Computed values

formula & space group & system & method & remark & result \\
\hline
gas-phase reaction Nb(OtBu)5 → Nb(OH)(OtBu)4 + Me2C=CH2 & - & - & r2SCAN-D4//ωB97M-V & not checked against measurements & one-step enthalpic barrier at 298 K 185.0 kJ/mol \\
wurtzite GaN & P63mc & F on N's site next to a vacancy of Ga, charge +1, spin 1, about Cs symmetry, nucleus: Ga with 4 N at 1.88 to 1.99 Å, 3.29 Å from the atom with the most spin, mean of 2 alike & r2SCAN on HSE06 geometries & the ground state is unsure; the isotropic part lacks core polarization; in a test radical the isotropic part was over 25% off the all-electron value & ⁶⁹Ga isotropic hyperfine coupling -17.2 MHz; ⁶⁹Ga anisotropic hyperfine parameter b (A∥ = a + 2b) 0.36 MHz \\
Cu$_{2}$O(100) (native Cu oxide model, 5.6 bridging OH/nm²) vs. a-SiO$_{2}$ (4.1 OH/nm²) & - & initial uptake of bis(tert-butylimido)bis(dimethylamido)molybdenum with no inhibitor, precursor partial pressure 10 Pa & transition-state theory on r2SCAN+rVV10 (no better than guessing on published processes) & this method missed its lab check on sticking probabilities; first steps on ideal surfaces, not a film's selectivity; one patch of a glass that a learned potential made; the slab has a lower form; this approach missed its lab check on selectivity; uptake on SiO2 may be too high & log₁₀ of the uptake selectivity ratio, oxidized Cu over SiO$_{2}$, at 150 °C 0.0; log₁₀ of the uptake selectivity ratio, oxidized Cu over SiO$_{2}$, at 250 °C -0.6; log₁₀ of the uptake selectivity ratio, oxidized Cu over SiO$_{2}$, at 350 °C -2.0 \\
indium gallium zinc oxide (InGaZnO$_{4}$) & P2/m & diffusion of interstitial S, with its cations ordered, path: the lowest for long-range travel along one line, charge 0 & HSE06 & a rival form or path lies close; not checked against measurements & lowest principal value of the migration dipole tensor, P$_{saddle}$ − ⟨P$_{ground}$⟩ with the ground state averaged over its orientations (positive when it dilates the lattice) -10.3 eV; intermediate principal component of the activation elastic dipole, saddle point minus orientation-averaged ground state (positive if it expands the crystal) 3.0 eV; max. principal value of the migration dipole tensor, transition state minus orientational average of the ground state (> 0 for expansion) 10.8 eV \\
clean Ru(0001) & - & Cl atom (bonded to Al) of intact adsorbed AlCl3, coverage = 0.99/nm2 & RPBE ΔSCF on r2SCAN+rVV10 geometries & not checked against measurements; at best metastable, as a reacted form is lower & Cl 2p3/2 XPS chemical shift referenced to Cl bonded to Al in the free AlCl$_{3}$ molecule after addition of the adsorbate-free surface's work function -3.20 eV \\
(2×1)-reconstructed Si$_{0.5}$Ge$_{0.5}$(100) with each dimer atom capped by one Cl & - & GeH4 adsorbed, cell footprint 1.22 nm² & HSE06-D3(BJ)//r2SCAN+rVV10 & not checked against measurements; one random arrangement of the alloy & adsorption energy for molecular (undissociated) adsorption, negative if favorable -0.19 eV \\
interstitial H in amorphous In-Ga-Zn oxide (In:Ga:Zn = 10:1:1) & - & mean over 6 sites with 2 In + 1 Zn around the hydroxyl's O, Fermi level at the conduction band minimum, against ½H2 & HSE06 & a learned potential made the glass; not checked against measurements & defect formation energy E^f[X^q] for q = +1 -1.23 eV \\
polar orthorhombic Hf$_{0.5}$Zr$_{0.5}$O$_{2}$ (space group 29) with cation-site Ga at 6.25% and compensating O vacancies on 1.56% of the O sublattice & - & (001) layer under equibiaxial strain of +1%, one Hf$_{15}$Zr$_{15}$Ga$_{2}$O$_{63}$ special quasi-random cell, domain-wall-free switching through Pbcm with oxygen displaced across the cation layers & r2SCAN+rVV10 & - & mean anion–cation relative displacement 0.760 Å; path-averaged effective charge of an anion -2.04 e \\
adsorbed molybdenum cluster of 4 atoms on single-layer MoS$_{2}$ & - & - & r2SCAN+rVV10 & this method missed its lab check; reactions weren't searched for, so a lower one may exist & ΔE (surface-bond-breaking vs lowest-energy intact configuration) -2.89 eV \\
H interstitial in amorphous In-Zn-O (In:Zn = 2:1) & - & -1 charge state, H–In bond lengths 1.91 Å and 1.92 Å, shortest H···O distance 2.46 Å & r2SCAN & a learned potential made the glass; this method's wavenumbers just missed their lab check & largest harmonic wavenumber of the hydrogen vibrations 1321 cm^-1; net Bader charge of H -0.42 e \\
the gas-phase dissociation CuCl(NCMe)⁻ → Cu(NCMe)⁻ (as loosely held pieces) + Cl & - & NCMe: acetonitrile & ωB97M-V//ωB97X-D3(BJ) & not checked against measurements & dissociation energy at 0 K 4.34 eV \\
the reaction cyclo[C(CH2CH3)(SiH2)CHCHCHCH]* → cyclo[C(CH2CH3)(SiH)CHCHCHCH]* + H* on Ru/Si-terminated CsCl-type RuSi(110) & - & - & harmonic transition-state theory on rev-vdW-DF2 & this method missed its lab check on barriers & log₁₀ of the forward rate constant k$_{f}$ (s⁻¹) at 200 °C 8.7; log₁₀ of the forward rate constant k$_{f}$ (s⁻¹) at 300 °C 9.6; log₁₀ of the forward rate constant k$_{f}$ (s⁻¹) at 400 °C 10.2; log10(k$_{rev}$/s⁻¹) at 300 °C, per site at unit coverages 10.4 \\
Si(111), with one H on each top Si atom & - & etch step (*Si)SiCl3 → *SiCl + SiCl2(g) (SiCl2 leaving), 1.15 nm² cell & ωB97M-V//r2SCAN+rVV10 & r2SCAN+rVV10 missed its lab check on barriers & activation barrier 1.90 eV; reverse activation barrier relative to the adsorbed products 0.40 eV; effective barrier including desorption, defined as the largest rise from any state to a later state 1.90 eV \\
wurtzite Al$_{0.75}$Sc$_{0.25}$N with 6.25% Mg on the cation sublattice compensated by V_N on 2.08% of N sites & - & fully relaxed, single Al$_{33}$Sc$_{12}$Mg$_{3}$N$_{47}$ SQS, single domain & LDA & not checked against measurements & e$_{33}$ 2.69 C m⁻²; e$_{31}$ -0.75 C m⁻²; e$_{15}$ -0.28 C m⁻²; substrate-clamped piezoelectric coefficient (e$_{31}$,f) -2.46 C m⁻² \\
gaseous Mo(CH2CHCH2)Cp(CO)2 & - & - & PBE0-D3(BJ) & - & μ$_{D}$ 4.24 D; energy of the highest occupied molecular orbital (HOMO) -5.75 eV; calculated HOMO–LUMO energy gap 4.95 eV; zero-point correction 456.2 kJ/mol; standard entropy S° at 298 K 458 J/(mol K) \\
Sn substituting for one Si atom in the outermost atomic layer of Si-terminated PtSi(011) & - & lattice constants ordered b < a < c & rev-vdW-DF2 & - & height of Sn relative to the top atomic plane of the clean surface 0.56 Å; Δr(Sn) relative to the lattice site 0.56 Å; Sn–Pt nearest-neighbour distance 2.79 Å; Sn–Si nearest-neighbour distance 3.08 Å; q$_{Bader}$(Sn) 0.62 e; largest shift in a host atom's position 0.09 Å \\